Formula & Space group & Functional & Result & expt. \\
\hline
tetragonal LaSrPSe & P4/mmm, #123 & r2SCAN & theoretical density 4.79 g/cm³; decomposition energy (negative if stable) 62 meV atom⁻¹; cohesive energy (E$_{coh}$) 4.95 eV per atom & - \\
Sc2GeSe4 & Fd-3m & r2SCAN+rVV10 & theoretical density 4.45 g/cm³; decomposition energy (negative if stable) 88 meV atom⁻¹; cohesive energy (E$_{coh}$) 4.71 eV per atom & - \\
tetragonal SnSc$_{4}$Se$_{3}$ & I4/mmm, #139 & r2SCAN+rVV10 & theoretical density 5.17 g/cm³; decomposition energy (negative if stable) 50 meV atom⁻¹; cohesive energy (E$_{coh}$) 5.11 eV per atom; DOS(E$_{F}$) 0.43 per eV per atom & - \\
orthorhombic silver(I) tellurate & Pbcn, #60 & r2SCAN & theoretical density 6.95 g/cm³; cohesive energy (E$_{coh}$) 3.43 eV per atom; DOS(E$_{F}$) 0.018 per eV per atom & - \\
cubic Pb$_{26}$RbSe$_{26}$F & Fm$\bar{3}$m, #225 & HSEsol & theoretical density 8.21 g/cm³; decomposition energy (negative if stable) 20 meV atom⁻¹ & - \\
tetragonal ordered W$_{0.5}$Mo$_{0.5}$Si$_{2}$ & P4/mmm, #123 & r2SCAN & theoretical density 8.11 g/cm³; decomposition energy (negative if stable) 0 meV atom⁻¹; cohesive energy (E$_{coh}$) 5.77 eV per atom; DOS(E$_{F}$) 0.07 per eV per atom & - \\
tetragonal AgZr$_{4}$Se$_{2}$ & I4/mmm, #139 & r2SCAN & theoretical density 6.86 g/cm³; decomposition energy (negative if stable) 119 meV atom⁻¹; cohesive energy (E$_{coh}$) 5.20 eV per atom; DOS(E$_{F}$) 0.60 per eV per atom & - \\
AcSCl & F-43m & r2SCAN+rVV10 & theoretical density 5.64 g/cm³; decomposition energy (negative if stable) 23 meV atom⁻¹; cohesive energy (E$_{coh}$) 5.46 eV per atom & - \\
rhombohedral Th$_{3}$YC$_{4}$ & R$\bar{3}$m, #166 & r2SCAN & theoretical density 9.36 g/cm³; decomposition energy (negative if stable) 67 meV atom⁻¹; cohesive energy (E$_{coh}$) 6.91 eV per atom; DOS(E$_{F}$) 0.60 per eV per atom & - \\
monoclinic Cu$_{4}$BiAg$_{2}$O$_{8}$ & P2/m, #10 & r2SCAN & theoretical density 6.95 g/cm³; decomposition energy (negative if stable) 91 meV atom⁻¹; cohesive energy (E$_{coh}$) 3.71 eV per atom; DOS(E$_{F}$) 0.13 per eV per atom & - \\
V7SiO20 & P-1 & r2SCAN+U & theoretical density 3.05 g/cm³; decomposition energy (negative if stable) 83 meV atom⁻¹ & - \\
tetragonal RhCo$_{5}$Ta$_{2}$ & P4/mmm, #123 & r2SCAN & theoretical density 12.73 g/cm³; decomposition energy (negative if stable) 33 meV atom⁻¹; cohesive energy (E$_{coh}$) 5.79 eV per atom; DOS(E$_{F}$) 0.62 per eV per atom & - \\
tetragonal Zn$_{8}$Cu$_{16}$Si$_{7}$PoTe$_{32}$ & P$\bar{4}$2m, #111 & HSEsol & theoretical density 5.92 g/cm³ & - \\
rhombohedral TiMg$_{2}$B$_{4}$F & R$\bar{3}$m, #166 & r2SCAN & theoretical density 3.35 g/cm³; cohesive energy (E$_{coh}$) 5.22 eV per atom; DOS(E$_{F}$) 0.29 per eV per atom & - \\
trigonal Ag$_{6}$Ba$_{5}$C$_{32}$ & P$\bar{3}$m1, #164 & r2SCAN+rVV10 & theoretical density 4.55 g/cm³; decomposition energy (negative if stable) 28 meV atom⁻¹; cohesive energy (E$_{coh}$) 6.54 eV per atom; DOS(E$_{F}$) 0.20 per eV per atom & - \\
orthorhombic VNbO$_{5}$ & Pnma, #62 & r2SCAN & theoretical density 3.22 g/cm³; decomposition energy (negative if stable) -41 meV atom⁻¹; cohesive energy (E$_{coh}$) 6.31 eV per atom & - \\
4H-Si & P63/mmc & r2SCAN & theoretical density 2.31 g/cm³; decomposition energy (negative if stable) 4 meV atom⁻¹; cohesive energy (E$_{coh}$) 4.66 eV per atom & Si (Fd-3m): cohesive energy 450 kJ/mol, or 4.66 eV per atom (enthalpy of sublimation); Si (α): density 2.33 g/cm³ (298 K) \\
orthorhombic permanganate of potash & Pnma, #62 & r2SCAN+U & theoretical density 2.80 g/cm³; decomposition energy (negative if stable) 105 meV atom⁻¹ & density 2703 kg/m³, or 2.703 g/cm³ (orthorhombic, 298 K) \\
monoclinic As$_{2}$TeS$_{2}$ & P2$_{1}$/c, #14 & r2SCAN+rVV10 & theoretical density 4.38 g/cm³; decomposition energy (negative if stable) 9 meV atom⁻¹; cohesive energy (E$_{coh}$) 3.08 eV per atom & - \\
orthorhombic Sc$_{2}$BaSe$_{4}$ & Cmcm, #63 & r2SCAN+rVV10 & theoretical density 5.03 g/cm³; decomposition energy (negative if stable) 38 meV atom⁻¹; cohesive energy (E$_{coh}$) 5.17 eV per atom & - \\
triclinic Mn$_{6}$Ag$_{7}$PoF$_{42}$ & P$\bar{1}$, #2 & r2SCAN+U & theoretical density 4.65 g/cm³; decomposition energy (negative if stable) 14 meV atom⁻¹ & - \\
trigonal In$_{6}$Ga$_{6}$O$_{23}$As$_{2}$ & P321, #150 & r2SCAN+rVV10 & theoretical density 6.27 g/cm³; decomposition energy (negative if stable) 128 meV atom⁻¹; cohesive energy (E$_{coh}$) 4.66 eV per atom & - \\
orthorhombic PdNaF$_{3}$ & Pnma, #62 & r2SCAN & theoretical density 4.23 g/cm³; decomposition energy (negative if stable) 55 meV atom⁻¹; cohesive energy (E$_{coh}$) 3.57 eV per atom & - \\
tetragonal CZSiS & P$\bar{4}$2$_{1}$m, #113 & r2SCAN & theoretical density 4.03 g/cm³; decomposition energy (negative if stable) 24 meV atom⁻¹; cohesive energy (E$_{coh}$) 3.87 eV per atom & Cu2ZnSiS4 (β, orthorhombic): density 3.981 g/cm³ (180 K, X-ray density) \\